* CsSbO3 (P21/m): HSE calculated smallest direct gap 4.32 eV